First-principles data

| Compound | Case | Functional | Remark | C_Q (e²qQ/h) of ²H [MHz] | EFG asymmetry parameter η |
|---|---|---|---|---|---|
| non-crystalline In–Ga–Zn oxide with [In]:[Ga]:[Zn] = 2:3:1 | H atom (of a hydroxyl; nearest O at 1.023 and 1.49 Å; its O has Ga at 1.86 Å (which has 4 O), In at 2.11 Å (6 O)) at interstitial H (charge +1; as a hydroxyl; nearest metals Ga at 2.3 Å, In at 2.6 Å, In at 2.7 Å, In at 2.9 Å and In at 2.9 Å) | HSE06 on r2SCAN geometries | such values missed their lab check, which had only other elements; a learned potential made the glass | 0.143 | 0.18 |
| amorphous Ga-Zn mixed oxide with a molar Ga-to-Zn ratio of 5:1 | H atom (of a hydroxyl; nearest O at 0.968 and 2.68 Å; its O has Ga at 1.89 Å (which has 4 O), Ga at 1.94 Å (4 O)) at interstitial H (charge +1; as a hydroxyl; nearest metals Ga at 2.5 Å, Ga at 2.6 Å, Ga at 3.1 Å, Ga at 3.4 Å and Ga at 3.5 Å) | DFT-r2SCAN | such values missed their lab check, which had only other elements; a learned potential made the glass | 0.292 | 0.09 |